| formula | space group | case | functional | result |
|---|---|---|---|---|
| hexagonal close-packed palladium | - | (10-10) biaxial strain, ε = -2% | r²SCAN | lowest ω_opt(Γ) (< 0 if imaginary) 54.50 cm⁻¹ |
| TiCu | P-6m2 | - | MACE-MPA-0 (machine-learned potential) | lowest ω_opt(Γ) (< 0 if imaginary) 116.5 cm⁻¹ |
| chalcopyrite CuGaSe2 | I-42d | +0.8% biaxial strain in the (001) plane | PET-OMAD-S (machine-learned potential) | lowest ω_opt(Γ) (< 0 if imaginary) 60.52 cm⁻¹ |
| B1 niobium carbide | - | (001) biaxial strain, ε = -0.8% | SevenNet-0 (machine-learned potential) | lowest ω_opt(Γ) (< 0 if imaginary) 359.4 cm⁻¹ |
| L12 LuGa₃ | - | uniaxial strain ∥ [111]: +4.5%, transverse dimensions constant | GGA-PBE | lowest ω_opt(Γ) (< 0 if imaginary) 77.81 cm⁻¹ |
| MgLiP | Pnma | - | GGA-PBE | lowest ω_opt(Γ) (< 0 if imaginary) 114.6 cm⁻¹ |
| MgCdZn₂O₄ | No. 8 | - | GGA-PBEsol | lowest ω_opt(Γ) (< 0 if imaginary) 65.62 cm⁻¹ |
| Ag₃Cu₂NiSn₂ | No. 6 | - | PET-OMat-S (machine-learned potential) | lowest ω_opt(Γ) (< 0 if imaginary) 40.23 cm⁻¹ |
| LaPtBi | F-43m | on the lattice of LuPtBi | SevenNet-0 (machine-learned potential) | lowest ω_opt(Γ) (< 0 if imaginary) 101.3 cm⁻¹ |
| BaSrHfTiO₆ | No. 25 | - | GGA-PBE | lowest ω_opt(Γ) (< 0 if imaginary) 70.50 cm⁻¹; average high-frequency dielectric constant 5.016; long-wavelength index of refraction (isotropic average) 2.240 |
| CdHgSTe | R3m | +1.5% biaxial strain in the (0001) plane | GGA-PBE | lowest ω_opt(Γ) (< 0 if imaginary) 21.12 cm⁻¹ |
| HfV₃Si₃Ge | No. 6 | - | PET-OMat-S (machine-learned potential) | lowest ω_opt(Γ) (< 0 if imaginary) 125.8 cm⁻¹ |
| Pb₃SnSeTe₃ | No. 123 | - | GFN1-xTB (tight binding) | lowest ω_opt(Γ) (< 0 if imaginary) -64.03 cm⁻¹ |
| KNbO₃ (potassium niobate) | No. 221 | (001)-plane biaxial strain: +2%, cell clamped out of plane | MACE-MPA-0 (machine-learned potential) | lowest ω_opt(Γ) (< 0 if imaginary) -306.6 cm⁻¹ |
| SrCaRu₂O₆ | No. 123 | - | SevenNet-l3i5 (machine-learned potential) | lowest ω_opt(Γ) (< 0 if imaginary) -208.8 cm⁻¹ |
| cubic tetranickel nitride | - | - | GGA-PBE | lowest ω_opt(Γ) (< 0 if imaginary) 125.8 cm⁻¹ |
| rock-salt lanthanum phosphide | - | (001) biaxial strain, ε = -1.2% | GGA-PBEsol | lowest ω_opt(Γ) (< 0 if imaginary) 153.2 cm⁻¹ |
| Al₃Ta₃N₈ | No. 174 | - | SevenNet-l3i5 (machine-learned potential) | lowest ω_opt(Γ) (< 0 if imaginary) 50.96 cm⁻¹ |
| WMoS₂Se₂ | No. 187 | (0001) biaxial strain, ε = +3% | PBE+D3(BJ) | lowest ω_opt(Γ) (< 0 if imaginary) 29.34 cm⁻¹ |
| HfGeO₄ (hafnium germanate) | No. 109 | - | SevenNet-l3i5 (machine-learned potential) | lowest ω_opt(Γ) (< 0 if imaginary) 88.79 cm⁻¹ |
| Sc₂Te₃ (scandium(III) telluride) | No. 15 | - | GGA-PBEsol | lowest ω_opt(Γ) (< 0 if imaginary) 67.48 cm⁻¹ |
| Hg2SSe | P-4m2 | +0.5% uniaxial strain along [001] | GGA-PBEsol | lowest ω_opt(Γ) (< 0 if imaginary) 18.78 cm⁻¹ |
| SiC | P63/mmc | -2% uniaxial strain along [11-20] | non-SCC DFTB (tight binding) | lowest ω_opt(Γ) (< 0 if imaginary) 436.0 cm⁻¹ |
| hcp iridium | - | (0001) biaxial strain, ε = -2% | GFN1-xTB (tight binding) | lowest ω_opt(Γ) (< 0 if imaginary) 64.54 cm⁻¹ |
| CuNbS₃ | No. 161 | - | MACE-MPA-0+D3(BJ) (machine-learned potential) | lowest ω_opt(Γ) (< 0 if imaginary) 19.49 cm⁻¹ |
| Ge₃Si | No. 187 | uniaxial strain ∥ [0001]: +3%, transverse dimensions constant | r²SCAN | lowest ω_opt(Γ) (< 0 if imaginary) 53.10 cm⁻¹ |
| NaYbTe₂ | No. 166 | - | GGA-PBE | lowest ω_opt(Γ) (< 0 if imaginary) 89.95 cm⁻¹; average high-frequency dielectric constant 7.335; long-wavelength index of refraction (isotropic average) 2.708; linear birefringence (e-ray index minus o-ray index) -0.432 |
| Hf2ZrSe6 | P-3m1 | -0.8% biaxial strain in the (0001) plane | PBE+D3(BJ) | lowest ω_opt(Γ) (< 0 if imaginary) 20.86 cm⁻¹ |
| AlN | F-43m | +2% biaxial strain in the (111) plane | MACE-MPA-0+D3(BJ) (machine-learned potential) | lowest ω_opt(Γ) (< 0 if imaginary) 598.5 cm⁻¹ |
| 2H-indium arsenide | - | - | GGA-PBE | lowest ω_opt(Γ) (< 0 if imaginary) 39.67 cm⁻¹ |
| SnP (tin monophosphide) | No. 107 | (001) biaxial strain, ε = -1% | PET-MAD-S 1.6 (machine-learned potential) | lowest ω_opt(Γ) (< 0 if imaginary) 219.3 cm⁻¹ |
| scheelite-type CaMoO4 | I41/a | - | r²SCAN | lowest ω_opt(Γ) (< 0 if imaginary) 113.3 cm⁻¹ |